Calculations on Ta(NtBu)(NEt2)3 adsorbed on Si(100)-(2×1), with one F on each dimer atom (coverage 0.42 per nm², reacted: TaC16H39N4F (with F from the surface, on Si)) with rev-vdW-DF2//r²SCAN+rVV10 (remark: not checked against measurements; other products may be lower) yield a reactive adsorption energy from the gas (negative if exothermic) of -1.25 eV.